Simulation summary

a-Ni-Hf-Ta (31 at.% Hf and 9 at.% Ta, balance Ni); DFT (r2SCAN) (remark: a learned potential made the glass; some cells are partly ordered); Kubo-Greenwood resistivity at 300 K 176 uOhm cm